{"formula": "MgZnSiAl2", "sg": "I4mm, no. 107", "case": "ε = +3% along [110], all other strain components zero", "xc": "r2SCAN+D4", "density of states within about 0.2 eV of the Fermi level [states/eV per atom]": 0.301, "energy relative to the unstrained cell [meV/atom]": 5.187, "uniaxial stress, positive in tension [GPa]": 3.122}
{"formula": "Hf2PdNiSi4", "sg": "Pm, no. 6", "xc": "DFT-LDA", "density of states within about 0.2 eV of the Fermi level [states/eV per atom]": 0.521}
{"formula": "VNi7Ge2", "sg": "I4/mmm, no. 139", "case": "4 GPa", "xc": "TASK", "density of states within about 0.2 eV of the Fermi level [states/eV per atom]": 0.407}
{"formula": "In5PSb4", "sg": "Cmmm, no. 65", "case": "3 GPa", "xc": "DFT-LDA", "density of states within about 0.2 eV of the Fermi level [states/eV per atom]": 0.472}
{"formula": "SrZrSb", "sg": "I4/mmm, no. 139", "case": "+3.6% biaxial strain parallel to (001), zero out-of-plane strain", "xc": "DFT-LDA", "density of states within about 0.2 eV of the Fermi level [states/eV per atom]": 0.960, "energy relative to the unstrained cell [meV/atom]": 29.97, "mean in-plane stress, positive in tension [GPa]": 4.287}
{"formula": "Sc4SeTe2", "sg": "R-3m, no. 166", "case": "+1% biaxial strain parallel to (11-20)", "xc": "r2SCAN meta-GGA", "density of states within about 0.2 eV of the Fermi level [states/eV per atom]": 0.972}
{"formula": "Re5Ga", "sg": "Cmmm, no. 65", "case": "lattice parameters set to Mn5Ga values", "xc": "PBEsol+SOC", "density of states within about 0.2 eV of the Fermi level [states/eV per atom]": 0.588}
{"formula": "TaW2S6", "sg": "Cm, no. 8", "xc": "vdW-DF2", "remark": "doubtful: the average over energy may be far from the value at the Fermi level itself, and can even change the other way", "density of states within about 0.2 eV of the Fermi level [states/eV per atom]": 0.310}
{"formula": "VPd2Au", "sg": "Cmcm", "xc": "r2SCAN meta-GGA", "remark": "not the ground state", "density of states within about 0.2 eV of the Fermi level [states/eV per atom]": 0.869, "spin polarisation near the Fermi level [%]": 64.25, "largest spin moment on one atom [μB]": 1.886, "energy relative to the P4/mmm structure [meV/atom]": -7.75}
{"formula": "MgMnZn2N", "sg": "P4/mmm, no. 123", "xc": "DFT (PBEsol)", "remark": "not the ground state", "density of states within about 0.2 eV of the Fermi level [states/eV per atom]": 0.479, "spin polarisation near the Fermi level [%]": -40.31, "largest spin moment on one atom [μB]": 2.747, "magnetocrystalline anisotropy (positive for an easy axis) [meV/atom]": 0.001, "magnetocrystalline anisotropy per volume (positive for an easy axis) [MJ/m³]": 0.017, "orbital moment of the most magnetic element [μB]": 0.033}
{"formula": "CdMoIr2", "sg": "P4/mmm, no. 123", "xc": "HSE06 hybrid DFT", "density of states within about 0.2 eV of the Fermi level [states/eV per atom]": 0.407, "mean Fermi velocity [10⁵ m/s]": 7.772}
{"formula": "Y3InN", "sg": "Pm-3m, no. 221", "xc": "r2SCAN+SOC", "remark": "doubtful", "density of states within about 0.2 eV of the Fermi level [states/eV per atom]": 0.397}
{"formula": "TiCo4Cu", "sg": "F-43m", "xc": "r2SCAN-L", "remark": "doubtful", "density of states within about 0.2 eV of the Fermi level [states/eV per atom]": 1.126, "spin polarisation near the Fermi level [%]": -67.16, "largest spin moment on one atom [μB]": 1.421}
{"formula": "In3AlAs4", "sg": "R-3m", "case": "on the lattice of In3AlP4", "xc": "r2SCAN meta-GGA", "remark": "doubtful", "density of states within about 0.2 eV of the Fermi level [states/eV per atom]": 0.408}
{"formula": "Ti2VNi3", "sg": "R-3m, no. 166", "case": "[1-100] axis strained uniaxially by +1%", "xc": "r2SCAN meta-GGA", "density of states within about 0.2 eV of the Fermi level [states/eV per atom]": 1.278, "energy relative to the unstrained cell [meV/atom]": 0.945, "uniaxial stress, positive in tension [GPa]": 2.317}
{"formula": "PdNO2F6", "sg": "Cmmm", "xc": "rev-vdW-DF2", "density of states within about 0.2 eV of the Fermi level [states/eV per atom]": 0.672, "spin polarisation near the Fermi level [%]": -61.16, "largest spin moment on one atom [μB]": 0.366}
{"formula": "Co2Pd2GaSb", "sg": "P-6m2, no. 187", "xc": "DFT (PBEsol)", "density of states within about 0.2 eV of the Fermi level [states/eV per atom]": 0.771}
{"formula": "Rh5Fe", "sg": "P4/mmm", "case": "at 10 GPa", "xc": "optB88-vdW", "remark": "not the ground state", "density of states within about 0.2 eV of the Fermi level [states/eV per atom]": 1.222, "spin polarisation near the Fermi level [%]": 4.46, "largest spin moment on one atom [μB]": 2.275}
{"formula": "ZnSc2O", "sg": "R-3m, no. 166", "case": "lattice parameters set to MgSc2O values", "xc": "HSE06 hybrid DFT", "density of states within about 0.2 eV of the Fermi level [states/eV per atom]": 0.525, "mean Fermi velocity [10⁵ m/s]": 4.290, "shear modulus (Hill average) [GPa]": 45.74, "Young's modulus (Hill average) [GPa]": 108.1, "elastic constant C11 [GPa]": 152.2, "elastic constant C12 [GPa]": 32.60}
{"formula": "TaNb3AsP3", "sg": "Cm, no. 8", "case": "-4.5% biaxial strain parallel to (001), zero out-of-plane strain", "xc": "DFT (PBEsol)", "density of states within about 0.2 eV of the Fermi level [states/eV per atom]": 0.128, "energy relative to the unstrained cell [meV/atom]": 101.4, "mean in-plane stress, positive in tension [GPa]": -24.70}
{"formula": "HfPtNi4", "sg": "F-43m", "case": "+3.38% shear strain between [001] and [110]", "xc": "rSCAN", "density of states within about 0.2 eV of the Fermi level [states/eV per atom]": 0.904}
{"formula": "Gd2B3C2", "sg": "Cmmm", "case": "+1.5% uniaxial strain along [001]", "xc": "HSE06 hybrid DFT", "density of states within about 0.2 eV of the Fermi level [states/eV per atom]": 0.213, "spin polarisation near the Fermi level [%]": 12.80, "largest spin moment on one atom [μB]": 7.066}
{"formula": "CuAsSe4", "sg": "C2/m, no. 12", "xc": "MS-B86bl", "density of states within about 0.2 eV of the Fermi level [states/eV per atom]": 0.491}
{"formula": "Fe6PtPd", "sg": "Fm-3m, no. 225", "xc": "v2-sregTM", "density of states within about 0.2 eV of the Fermi level [states/eV per atom]": 1.016, "spin polarisation near the Fermi level [%]": -72.29, "largest spin moment on one atom [μB]": 2.693}